DFT results

Q: What does LAK give for hexagonal Sr$_2$FeCuP$_2$ (P-6m2) (remark: not the ground state)?
A: The magnetization M is 0.50 μB per atom.

Q: What does mBEEF give for tetragonal Ti$_2$FeCo (P4/mmm) (remark: doubtful)?
A: The magnetization M is 0.25 μB per atom.

Task: estimate the BEEF-vdW result for monoclinic Co$_8$Rh$_3$ (C2/m).
Answer: magnetization M 1.45 μB per atom

Q: What does PBEsol give for beta-Mn2V2O7 (C2/m) (-2.4% biaxial strain in the (001) plane, other dimensions held) (remark: doubtful: it relaxed to a cell whose proportions differ from the given one's by over 8%)?
A: The magnetization M is 0.91 μB per atom.

Q: What does PBEsol give for α-manganese sulphate (-3.6% biaxial strain in the (001) plane, other dimensions held)?
A: The magnetization M is 0.83 μB per atom.

Task: estimate the PBEsol+SOC result for B2 MnPd (Pm-3m) (+2.4% biaxial strain in the (001) plane, other dimensions held) (remark: not the ground state).
Answer: magnetization M 2.21 μB per atom

Task: estimate the HSE06 result for La2NiO4 (I4/mmm) (+5.4% shear strain between [100] and [001]) (remark: not the ground state).
Answer: magnetization M 0.29 μB per atom

Task: estimate the WC result for cubic TaFe (Pm-3m) (spins tetrahedral).
Answer: magnetization M 0.00 μB per atom

Q: What does v2-sregTM give for rhombohedral CrMoF$_6$ (R-3)?
A: The magnetization M is 0.75 μB per atom.

Q: What does PBEsol give for RuRhCo6 (Pmm2) (+2% biaxial strain in the (001) plane)?
A: The magnetization M is 1.15 μB per atom.

Task: estimate the r²SCAN result for trigonal Hf$_2$TaVS$_8$ (P3m1).
Answer: magnetization M 0.09 μB per atom

Task: estimate the HSE06 result for tetragonal SrCrFeP$_2$ (I-4m2).
Answer: magnetization M 0.95 μB per atom

Task: estimate the mBJ result for cubic NaMoGa$_2$F$_6$ (Fm-3m).
Answer: magnetization M 0.30 μB per atom

Q: What does r2SCAN+D3(BJ) give for rhombohedral cuprous hexafluoroantimonate (R-3)?
A: The magnetization M is 0.01 μB per atom.

Q: What does HISS give for orthorhombic Ba$_2$MnS$_3$ (Pnma) (on the lattice of Ba2ZnS3)?
A: The magnetization M is 0.83 μB per atom.

Q: What does rMS-RPBEl give for UCoP2 (P4/nmm)?
A: The magnetization M is 0.55 μB per atom.

Task: estimate the PBEsol result for cubic Fe$_{13}$Sn$_3$ (Pm-3m).
Answer: magnetization M 1.78 μB per atom

Q: What does WC give for cubic manganese aluminum (Pm-3m) (+1.5% uniaxial strain along [111])?
A: The magnetization M is 0.94 μB per atom.

Q: What does PBEsol give for SrFeAl2 (Cmcm) (remark: not the ground state)?
A: The magnetization M is 0.33 μB per atom.

Task: estimate the r2SCAN+D3(BJ) result for trigonal VZrPtS$_6$ (P3m1).
Answer: magnetization M 0.12 μB per atom

Task: estimate the rev-vdW-DF2+SOC result for hexagonal manganese(III) iodide (P6$_3$/mcm) (spins parallel).
Answer: magnetization M 1.01 μB per atom

Task: estimate the r2SCAN0 result for monoclinic La$_2$FeAlO$_6$ (C2/m) (+3% biaxial strain in the (001) plane).
Answer: magnetization M 0.50 μB per atom

Task: estimate the r²SCAN result for hexagonal uranium(V,VI) oxide (P-62m).
Answer: magnetization M 0.18 μB per atom

Task: estimate the LDA result for V4Se7S (P3m1) (spins alternating (0001) planes).
Answer: magnetization M 0.00 μB per atom

Q: What does PBEsol give for tetragonal Cu$_2$GaMnSe$_4$ (I-42m)?
A: The magnetization M is 0.50 μB per atom.

Task: estimate the PBEsol result for beta-cobalt tetraborate (spins ferromagnetic).
Answer: magnetization M 0.25 μB per atom

Q: What does vdW-DF give for trigonal Nb$_2$Co$_8$NiTa (P3m1)?
A: The magnetization M is 0.13 μB per atom.

Q: What does HSE06 give for DyCuOSe (P4/nmm) (-2.25% biaxial strain in the (100) plane)?
A: The magnetization M is 1.25 μB per atom.

Q: What does PBEsol+SOC give for cubic Co$_7$Pt (Fm-3m) (+3% biaxial strain in the (001) plane, other dimensions held)?
A: The magnetization M is 1.51 μB per atom.

Q: What does PBEsol give for CrMoMn2Rh12 (I4/mmm)?
A: The magnetization M is 0.42 μB per atom.

Task: estimate the PBEsol result for orthorhombic Ba$_2$Mg$_4$CoPt (Amm2) (Amm2 order with 67% unlike pairs).
Answer: magnetization M 0.03 μB per atom

Q: What does PBEsol give for Co3CuAl3 (R3m) (+3% uniaxial strain along [0001], other dimensions held) (remark: doubtful)?
A: The magnetization M is 0.34 μB per atom.